TM run on CrV₂B₆ (space group P6/mmm) finished: formation enthalpy = -0.69 eV atom⁻¹